Computed values

Within r2SCAN+SOC, hole-type charge carriers in trigonal Sr2Zn2O2TeSe (P3m1, #156) is found to have a S (600 K, doping 1e+18 cm⁻³) of 486 uV/K, a S (600 K, doping 1e+19 cm⁻³) of 288 uV/K and a S (600 K, doping 1e+20 cm⁻³) of 100 uV/K.
Ca3LaRhO6 (R-3c) (at 300 K) was studied in DFT-r2SCAN, where its median mean free path Λ of thermal energy carriers equals 4.8 nm, its median vg of heat-carrying phonons equals 2.2 km s⁻¹ and its median τ of heat-carrying phonons equals 2.2 ps.
Within DFT-r2SCAN, tetragonal ScGeSe (P4/nmm, #129) is found to have a superconducting critical temperature Tc at μ* = 0.10 of 3.3 K and a superconducting critical temperature Tc at μ* = 0.16 of 1.3 K.
Within DFT-r2SCAN, tetragonal MgHg2 (I4/mmm, #139) is found to have a root-mean-square displacement of Mg along one axis at 0 K of 0.073 Å and a root-mean-square displacement of Hg along one axis at 0 K of 0.043 Å.
Within HSE06+SOC, hole-type charge carriers in orthorhombic CaTiO3 (Pnma, #62) is found to have a peak τ-scaled power factor σS²/τ at 300 K of 28 ×10¹⁰ W/(m K² s), a peak τ-scaled power factor σS²/τ at 600 K of 49 ×10¹⁰ W/(m K² s) and a peak τ-scaled power factor σS²/τ at 900 K of 58 ×10¹⁰ W/(m K² s).
Within DFT-r2SCAN, Mg3MoN4 (Pmn21) (remark: signs depend on the cell's orientation) is found to have an e15 coefficient of 0.17 C m⁻², an e24 coefficient of 0.27 C m⁻², an e31 coefficient of 0.51 C m⁻², an e32 coefficient of 0.44 C m⁻² and an e33 coefficient of -1.34 C m⁻².
trigonal Ca2(CN2)F2 (P-3m1, #164) was studied in DFT-r2SCAN, where its Ca-projected mean phonon frequency equals 223 cm⁻¹, its C-projected mean phonon frequency equals 856 cm⁻¹, its N-projected mean phonon frequency equals 563 cm⁻¹ and its F-projected mean phonon frequency equals 276 cm⁻¹.
Electrons in Nd4O4Se3 (Amm2) was studied in r2SCAN+SOC, where its S (300 K, doping 1e+18 cm⁻³) equals -468 uV/K, its S (300 K, doping 1e+19 cm⁻³) equals -276 uV/K, its S (300 K, doping 1e+20 cm⁻³) equals -126 uV/K and its S (300 K, doping 1e+21 cm⁻³) equals -37 uV/K.